Simulation summary

We ran hybrid DFT (HSE06) on trigonal Cs2 O3 S1 [P3̄m1] (remark: doubtful) and found that its electron effective mass is 1.03 m₀. We ran r2SCAN+rVV10 on a sheet of HfSnS4 [C2/c] (2 layers) and found that its electron effective mass is 0.45 m₀. We ran MGGAC on rhombohedral Mg2 O8 Sr1 V2 [R3m] and found that its electron effective mass is 4.36 m₀. When an atomically thin sheet of triclinic As1 S1 Si1 [P1̄] (4L) is calculated with HLE17 (remark: doubtful: the cell may not be fully relaxed), the electron effective mass is 0.47 m₀. We ran DFT (PBEsol) on orthorhombic ordered Na₀.₅Li₀.₅O [Cmcm] and found that its electron effective mass is 1.07 m₀. When Zn2SeTe [I-42m] is calculated with DFT (r2SCAN), the electron effective mass is 0.12 m₀. When Cs4HF2Br [Pmmm] is calculated with DFT (PBEsol), the electron effective mass is 0.58 m₀. We ran DFT (PBEsol) on monoclinic Cs1 K1 O1 [C2/m] and found that its electron effective mass is 0.38 m₀. We ran DFT-LDA on orthorhombic Br4 Cs1 Li2 Rb1 [Imm2] and found that its electron effective mass is 0.35 m₀. When monoclinic Ba3 Hf2 Se8 Sr1 [Pm] is calculated with DFT (PBEsol), the electron effective mass is 0.60 m₀. When Cd4HgS3Se2 [R3m] is calculated with DFT (r2SCAN), the electron effective mass is 0.09 m₀. When monoclinic Al5 Ga1 Se6 [Cm] is calculated with r2SCAN+D3(BJ) (remark: doubtful), the electron effective mass is 0.46 m₀. When orthorhombic Cs2 Si1 Zn1 [Cmcm] is calculated with vdW-DF3-opt1, the electron effective mass is 0.46 m₀. We ran DFT-LDA on triclinic Al1 Au1 Br3 Cl1 [P1] and found that its electron effective mass is 0.44 m₀. When monoclinic Ba1 O3 Sn2 [C2/c] is calculated with HISS+SOC (remark: doubtful), the electron effective mass is 0.56 m₀. When Si2As2O [Cmc21] is calculated with LAK, the electron effective mass is 0.45 m₀.